Simulation summary

With rev-vdW-DF2, we obtain for the band of the Si-O stretch of OH bonded to Si (mixed with the bend of OH bonded to Si; motion of the slab's own bonds; the lower in wavenumber of 2 such; 2 modes per cell) at the reacting site after the step Ru(chd)(CO)3 → Ru(chd)(CO)2* + CO (chd = 1,3-cyclohexadiene) on alpha-cristobalite SiO2 (101) surface carrying 4.9 × 10¹⁴ single silanols/cm² (cell area 1.6 nm²) (remark: the product may have lower forms) a d_avg of the bonds involved in the stretching mode of 1.642 Å.